Simulation summary

Task: estimate the r2SCAN result for Re impurity at the Σ9 (114)[1-10] symmetric tilt grain boundary in body-centered cubic Mo (on a Mo site at a distance of 2.1 Å from the grain boundary plane, 1 solute atom per 0.84 nm² of boundary) (remark: this method missed its lab check).
Answer: energy change on moving the solute from a substitutional site in bulk Mo to the segregation site -0.13 eV